Zr2Co2In (#127), (201)-oriented surface; RPBE; ΔE_N (RPBE): -1.38 eV
YNi4In (#186), (10-10)-oriented surface; RPBE; ΔE_N (RPBE): -0.26 eV
La4N2F (#166), (0001)-oriented surface; RPBE; ΔE_N (RPBE): -1.11 eV
UHf3C4 (#221), (100)-oriented surface; RPBE; ΔE_N (RPBE): -0.58 eV
Y2OsPtAl2 (#26), (011)-oriented surface; RPBE; ΔE_N (RPBE): -1.05 eV
α-manganese arsenide (#194), (10-10)-oriented surface; RPBE; ΔE_N (RPBE): 0.77 eV
chromium arsenide (#194), (10-10)-oriented surface; RPBE; ΔE_N (RPBE): 0.14 eV
MnCo2Rh6 (#162), (0001)-oriented surface, slab: large; RPBE; ΔE_N (RPBE): -0.10 eV; ΔE_O (RPBE): 0.65 eV; DFT-RPBE ΔΔE_ads(N − O): -0.75 eV
Ca4NiGe3 (#12), (100)-oriented surface; RPBE; ΔE_N (RPBE): -0.69 eV
Y2Ru2In (#127), (201)-oriented surface; RPBE; ΔE_N (RPBE): -1.20 eV
Mn5Ga2B2 (#64), (100)-oriented surface; RPBE; ΔE_N (RPBE): -0.28 eV
Zr3Ta6C8 (#162), (11-22)-oriented surface; RPBE; ΔE_N (RPBE): -1.49 eV
Er3Ru2GaGe2 (#12), (100)-oriented surface; RPBE; ΔE_N (RPBE): -0.53 eV
YCo4B (#191), (10-10)-oriented surface; RPBE; ΔE_N (RPBE): -1.51 eV
Co8Ir15Zn9 (#156), (0001)-oriented surface, slab: large; RPBE; ΔE_N (RPBE): -0.77 eV; ΔE_O (RPBE): 0.14 eV; DFT-RPBE ΔΔE_ads(N − O): -0.91 eV
Cr2NbO3 (#123), (100)-oriented surface; RPBE; ΔE_N (RPBE): -1.80 eV